formula & case & functional & shortest bond from adsorbate Ru to surface Ru [Å] & shortest bond from adsorbate C to surface Ru [Å] & longest Ru-C bond length within the adsorbate [Å] & longest C-C bond length within the adsorbate [Å] \\
\hline
Ru(C6H6)(chd) adsorbed on Ru(10-15) precovered with 11.8 H per nm² & 1.69 nm² cell, chd: 1,3-cyclohexadiene & rev-vdW-DF2 & 2.71 & 2.15 & 2.27 & 1.54 \\